Computed values

According to r2SCAN meta-GGA, PdIn in Pm3̄m has a net magnetic moment of 0.00 μB/atom.